{"formula": "C at the Mo(110)/TaN(0001) coincidence interface with N-terminated WC-type TaN", "case": "most stable site, solute coverage 1 atom per 1.05 nm², 15:14 coincidence cell, 0.4° rotation, TaN strained 1.4% and -0.7%", "xc": "r2SCAN", "remark": "an idealized interface, with no sites tried inside the TaN", "shortest C-Mo distance from the solute [Å]": 2.06, "net atomic charge of the C solute (Bader) [e]": -1.57, "Voronoi polyhedral volume of the C solute atom [Å^3]": 9.3}
{"formula": "C segregant at the N-terminated Mo(110)/TiN(111) coincidence interface", "case": "most stable site, solute coverage 1 atom per 0.98 nm², 14:13 coincidence cell, 0.8° rotation, TiN strained 0.2% and -2.7%", "xc": "r2SCAN", "remark": "an idealized interface, with no sites tried inside the TiN", "shortest C-Mo distance from the solute [Å]": 2.04, "net atomic charge of the C solute (Bader) [e]": -1.57, "Voronoi polyhedral volume of the C solute atom [Å^3]": 9.3}
{"formula": "C at the Σ17 (530)[001] symmetric tilt grain boundary in bcc Mo", "case": "most stable site, one solute atom per 0.87 nm²", "xc": "r2SCAN", "shortest C-Mo distance from the solute [Å]": 2.13, "net atomic charge of the C solute (Bader) [e]": -1.47, "Voronoi polyhedral volume of the C solute atom [Å^3]": 10.5}